Calculated properties

formula	space group	case	theory	remark	result
Ba2ScInS5	Cmc21	-	r²SCAN+rVV10	without LO-TO splitting	maximum zone-center phonon frequency (no LO-TO splitting) 363 cm^-1
Ba2GaSbO6	Fm-3m	-	r2SCAN	-	Fröhlich polaron constant α of conduction electrons 1.04; electron polaron binding energy 68 meV; m*_pol (electron) 0.22 m0; αh 3.16; stabilisation energy of the hole polaron 212 meV; polaron-renormalised hole mass 3.7 m0
FeCrF6	R-3	-	r²SCAN+U and HSE06	-	strongest infrared line wavenumber 520 cm^-1; intensity of the strongest infrared line 1527 km/mol; total infrared absorption intensity 3476 km/mol; highest polar LO phonon frequency 692 cm^-1
BaTa2O3(PO4)2	R-3m	electrons	HSE06 + spin-orbit coupling	-	Seebeck coefficient S at T = 900 K and doping concentration 1e+18 cm⁻³ -706 uV/K; Seebeck coefficient S at T = 900 K and doping concentration 1e+19 cm⁻³ -508 uV/K; Seebeck coefficient S at T = 900 K and doping concentration 1e+20 cm⁻³ -318 uV/K; Seebeck coefficient S at T = 900 K and doping concentration 1e+21 cm⁻³ -174 uV/K
monoclinic AgC5O3NH4S	C2	negative charge carriers (e⁻)	HSE06 + spin-orbit coupling	-	Seebeck coefficient S at T = 900 K and doping concentration 1e+18 cm⁻³ -796 uV/K; Seebeck coefficient S at T = 900 K and doping concentration 1e+19 cm⁻³ -598 uV/K; Seebeck coefficient S at T = 900 K and doping concentration 1e+20 cm⁻³ -399 uV/K; Seebeck coefficient S at T = 900 K and doping concentration 1e+21 cm⁻³ -198 uV/K
hexagonal aurous cyanide	P6mm	for T = 300 K	r²SCAN+rVV10	-	cutoff frequency for 50% of the phonon heat transport 136 cm^-1; cutoff frequency for 90% of the phonon heat transport 190 cm^-1
L12 MnNi3	-	-	r2SCAN	-	root-mean-square displacement of Mn along one axis at 298 K 0.063 Å; root-mean-square displacement of Ni along one axis at 298 K 0.064 Å
LiH3As2O7	C2/m	-	r2SCAN	-	Li-projected mean phonon frequency 367 cm^-1; H-projected mean phonon frequency 1640 cm^-1; As-projected mean phonon frequency 316 cm^-1; O-projected mean phonon frequency 485 cm^-1
tetragonal Ba4SbPO	I4mm	p-type transport	HSE06 + spin-orbit coupling	-	maximum S²σ/τ at 300 K 3.0 ×10¹⁰ W/(m K² s); maximum S²σ/τ at 600 K 9.4 ×10¹⁰ W/(m K² s); maximum S²σ/τ at 900 K 18 ×10¹⁰ W/(m K² s)
monoclinic La3YFe4O12	Pm	-	r²SCAN+U	-	mean on-site force constant Φii of La 188 N/m; mean on-site force constant Φii of Y 175 N/m; mean on-site force constant Φii of Fe 246 N/m; mean on-site force constant Φii of O 160 N/m
tetragonal Sr2GaNbO6	I4/m	negative charge carriers (e⁻)	r²SCAN + spin-orbit coupling	-	Seebeck coefficient S at T = 600 K and doping concentration 1e+18 cm⁻³ -798 uV/K; Seebeck coefficient S at T = 600 K and doping concentration 1e+19 cm⁻³ -600 uV/K; Seebeck coefficient S at T = 600 K and doping concentration 1e+20 cm⁻³ -402 uV/K; Seebeck coefficient S at T = 600 K and doping concentration 1e+21 cm⁻³ -212 uV/K
orthorhombic lanthanum orthoborate	Pnma	-	r2SCAN	-	mean on-site force constant Φii of La 181 N/m; mean on-site force constant Φii of B 635 N/m; mean on-site force constant Φii of O 299 N/m